Simulation summary

r²SCAN run on monoclinic CaTeO3 (calcium tellurite) [P2_1] (remark: signs depend on the cell's orientation) finished: second harmonic generation (SHG) coefficient d22 = 1.99 pm/V, second harmonic generation (SHG) coefficient d23 = 1.00 pm/V, second harmonic generation (SHG) coefficient d14 = -0.40 pm/V, second harmonic generation (SHG) coefficient d16 = -0.14 pm/V
HSE06 with spin–orbit coupling run on BaZnCr2O8 [R-3], electrons (remark: The electrons are so heavy that they may hop rather than move in bands, which the calculation assumes) finished: Seebeck coefficient (1e+18 cm⁻³ doping, 600 K) = -807 μV K⁻¹, Seebeck coefficient (1e+19 cm⁻³ doping, 600 K) = -609 μV K⁻¹, Seebeck coefficient (1e+20 cm⁻³ doping, 600 K) = -410 μV K⁻¹, Seebeck coefficient (1e+21 cm⁻³ doping, 600 K) = -212 μV K⁻¹